| Crystal | Symmetry | System | Method | Result |
|---|---|---|---|---|
| PbLaSbO6 | #149 | at 10 gigapascals | PBEsol | static dielectric constant 18.3 |
| Ta2LuK3O8 | #164 | - | r²SCAN+D3(BJ)-ATM | average volume per atom 16.9 Å³/atom |